## Sr2Hg4In2BiSb (Cm, monoclinic)
DFT (r2SCAN) results
mean interatomic distance between bismuth and its 7 nearest neighbouring atoms: 3.225 Å
mean interatomic distance between antimony and its 7 nearest neighbouring atoms: 3.164 Å

## Bi5As3Se12 (Pm)
hybrid DFT (HSE06) results
mean interatomic distance between bismuth and its 7 nearest neighbouring atoms: 3.121 Å
mean interatomic distance between arsenic and its 7 nearest neighbouring atoms: 3.058 Å